Simulation summary

ordered Hf0.5Ti0.5Cr2 in Pmma, uniaxially strained by -1.5% along [100] | DFT (r2SCAN) | longest distance from Hf to its first shell of neighbours 3.016 Å | mean transverse strain 0.512 %
HfZr2PdNi3Sb4 in Pm, ε_biax = +0.8% in the (001) plane | DFT (r2SCAN) | longest distance from Hf to its first shell of neighbours 3.294 Å | strain normal to the (001) plane -0.675 %
HfTiMo2Si4 in Pmm2, pressurized to 6 GPa | DFT (r2SCAN) | longest distance from Hf to its first shell of neighbours 3.141 Å | change in volume -3.458 %
Hf2IrSi2 in C2/m, pressurized to 8 GPa | DFT (r2SCAN) | longest distance from Hf to its first shell of neighbours 3.391 Å | change in volume -3.716 %